Within ωB97X-D3(BJ), gaseous WH(BH2O)F4 is found to have a dipole moment of 3.02 D.

the H + He system (two neutral atoms in free space) (lowest-energy state found, μ > 0 for He(δ+) polarity) was studied in scalar-relativistic r2SCAN, where its dipole moment (2 Å apart) equals 0.13 D and its dipole moment (2.2 Å apart) equals 0.08 D.

the Ne + Na system (two neutral atoms in free space) (lowest-energy state found, μ > 0 for Na(δ+) polarity) was studied in scalar-relativistic r2SCAN, where its dipole moment (2.4 Å apart) equals -1.43 D, its dipole moment (2.6 Å apart) equals -1.19 D and its dipole moment (2.8 Å apart) equals -0.94 D.

gaseous SH(NMe2) (name: (dimethylamido)hydridosulfur) was studied in ωB97M-V without VV10//ωB97X-D3(BJ), where its dipole moment equals 1.76 D.

gaseous Zn4(C5H9O)4(Et)4 (C5H9O has SMILES [O-]C1CCCC1) (from the crystal with space group P21, 2 formula units per primitive cell) was studied in rev-vdW-DF2, where its dipole moment equals 0.65 D, its mean Zn-C bond length equals 1.963 Å and its mean Zn-O bond length equals 2.093 Å.

Within scalar-relativistic r2SCAN, the Tc + Pb system (two neutral atoms in free space) (lowest-energy state found, μ > 0 for Pb(δ+) polarity) is found to have a dipole moment (1.5 Å apart) of -0.58 D, a dipole moment (1.6 Å apart) of 0.13 D, a dipole moment (1.8 Å apart) of -0.05 D, a dipole moment (2 Å apart) of -1.45 D, a dipole moment (2.2 Å apart) of -1.47 D and a dipole moment (2.4 Å apart) of -1.42 D.

Within ωB97M-V without VV10//ωB97X-D3(BJ), gaseous ZrH2Cl2 (name: dichlorodihydridozirconium) is found to have a dipole moment of 0.27 D.

Within ωB97X-D3(BJ), gaseous AlCl3 is found to have a dipole moment of 0.00 D.

Within scalar-relativistic r2SCAN, an isolated pair of neutral H and Si atoms (lowest electronic state found, positive if the Si end is positive) is found to have a dipole moment (1.2 Å apart) of -0.86 D.

Within PBE0-D3(BJ), gaseous SnMe3(GeH3) is found to have a dipole moment of 1.14 D, a HOMO energy of -7.24 eV, a computed HOMO-LUMO gap of 6.78 eV, a zero-point energy of 343.6 kJ/mol, a standard entropy at 298 K of 442 J/(mol K) and a harmonic wavenumber of the strongest infrared band of 765 cm-1.

Within PBE0-D3(BJ), gaseous TeMe(NH2) is found to have a dipole moment of 0.33 D, a HOMO energy of -5.85 eV, a computed HOMO-LUMO gap of 4.91 eV, a zero-point energy of 163.9 kJ/mol, a standard entropy at 298 K of 313 J/(mol K) and a harmonic wavenumber of the strongest infrared band of 745 cm-1.

gaseous Hf(NHSiH2NHSiH2I)I3 was studied in ωB97X-D3(BJ), where its dipole moment equals 3.45 D.

Within PBE0-D3(BJ), gaseous InMe2(NSi2H6) (NSi2H6: disilylamido) is found to have a dipole moment of 2.90 D, a HOMO energy of -7.08 eV, a computed HOMO-LUMO gap of 5.97 eV, a zero-point energy of 333.2 kJ/mol, a standard entropy at 298 K of 471 J/(mol K) and a harmonic wavenumber of the strongest infrared band of 967 cm-1.

Within PBE0-D3(BJ), gaseous Ir(mmp)3 (mmp: 1-methoxy-2-methyl-2-propoxo) is found to have a dipole moment of 3.36 D, a HOMO energy of -4.49 eV, a computed HOMO-LUMO gap of 4.17 eV, a zero-point energy of 1261.9 kJ/mol, a standard entropy at 298 K of 715 J/(mol K) and a harmonic wavenumber of the strongest infrared band of 982 cm-1.

Within PBE0-D3(BJ), gaseous Nb(SiMe3)F4 is found to have a dipole moment of 2.20 D, a HOMO energy of -7.28 eV, a computed HOMO-LUMO gap of 4.79 eV, a zero-point energy of 315.8 kJ/mol, a standard entropy at 298 K of 503 J/(mol K) and a harmonic wavenumber of the strongest infrared band of 863 cm-1.

Within scalar-relativistic r2SCAN, the S + Au system (two neutral atoms in free space) (lowest-energy state found, μ > 0 for Au(δ+) polarity) is found to have a dipole moment (0.7 Å apart) of -1.47 D, a dipole moment (0.8 Å apart) of 0.91 D, a dipole moment (0.9 Å apart) of 1.38 D, a dipole moment (1 Å apart) of 0.11 D, a dipole moment (1.1 Å apart) of 0.77 D and a dipole moment (1.2 Å apart) of 1.17 D.